First-principles data

compound & symmetry & theory & remark & magnetic moment [Bohr magnetons per atom] \\
\hline
CoPt4 & I4/mmm & PBEsol+SOC & - & 0.55 \\
ZnCdMnO3 & P-3m1 & r2SCAN+rVV10 & not the ground state & 0.83 \\
In2CoSn & P63/mmc & LDA & - & 0.21 \\
Mn2CuAs2O8 & P-1 & r2SCAN+rVV10 & - & 0.85 \\